| Compound | Space group | Case | Method | Result | experimental value |
|---|---|---|---|---|---|
| CaB2O4 | Pbcn | temperature: 300 | DFT (r2SCAN) | lattice thermal conductivity along c at 300 K by the Boltzmann equation in r2SCAN 2.06 W/(m K) | - |
| Cu2GaAlO4 | #12 | temperature: 300 | DFT (r2SCAN) | lattice thermal conductivity along c at 300 K by the Boltzmann equation in r2SCAN 20.30 W/(m K) | - |
| KNbO2 | #194 | temperature: 300 | DFT (r2SCAN) | lattice thermal conductivity along c at 300 K by the Boltzmann equation in r2SCAN 10.08 W/(m K) | - |
| CuGaSi2As4 | #82 | temperature: 300 | DFT (r2SCAN) | lattice thermal conductivity along c at 300 K by the Boltzmann equation in r2SCAN 25.97 W/(m K) | - |
| Si3N4 | P3 | temperature: 300 | DFT (r2SCAN) | lattice thermal conductivity along c at 300 K by the Boltzmann equation in r2SCAN 134.30 W/(m K) | Si3N4 (β, P63/m): thermal conductivity = 180 W/(m K) (single crystal, along c, single grain within a sintered ceramic, thermoreflectance microscopy) |
| MgSc(CN2)N | #160 | temperature: 300 | DFT (r2SCAN) | lattice thermal conductivity along c at 300 K by the Boltzmann equation in r2SCAN 10.69 W/(m K) | - |
| arsenopyrite-type RuAsS | - | temperature: 300 | r2SCAN+rVV10 | lattice thermal conductivity along c at 300 K by the Boltzmann equation in r2SCAN 36.73 W/(m K) | - |
| TlInSe2 | #166 | temperature: 300 | r2SCAN+rVV10 | lattice thermal conductivity along c at 300 K by the Boltzmann equation in r2SCAN 0.82 W/(m K) | - |
| LiTaOsSi | #216 | temperature: 300 | DFT (r2SCAN) | lattice thermal conductivity along c at 300 K by the Boltzmann equation in r2SCAN 27.36 W/(m K) | - |
| Ba2SiAs4 | #122 | temperature: 300 | DFT (r2SCAN) | lattice thermal conductivity along c at 300 K by the Boltzmann equation in r2SCAN 1.11 W/(m K) | - |
| HfGeO4 | #141 | temperature: 300 | DFT (r2SCAN) | lattice thermal conductivity along c at 300 K by the Boltzmann equation in r2SCAN 14.35 W/(m K); ratio of the lattice thermal conductivity to the linear expansion at 300 K in r2SCAN 4.69 MW/m | - |
| CeThON2 | #156 | temperature: 300 | DFT (r2SCAN) | lattice thermal conductivity along c at 300 K by the Boltzmann equation in r2SCAN 4.21 W/(m K) | - |
| Li2CuSb | #216 | temperature: 300 | r2SCAN+rVV10 | lattice thermal conductivity along c at 300 K by the Boltzmann equation in r2SCAN 4.62 W/(m K) | - |
| KSbO3 | R-3 | temperature: 300 | DFT (r2SCAN) | lattice thermal conductivity along c at 300 K by the Boltzmann equation in r2SCAN 2.75 W/(m K) | - |
| TlCu2SbS4 | P3121 | temperature: 300 | DFT (r2SCAN) | lattice thermal conductivity along c at 300 K by the Boltzmann equation in r2SCAN 0.72 W/(m K) | - |
| TlCdAsSe3 | #31 | temperature: 300 | r2SCAN+rVV10 | lattice thermal conductivity along c at 300 K by the Boltzmann equation in r2SCAN 0.43 W/(m K) | - |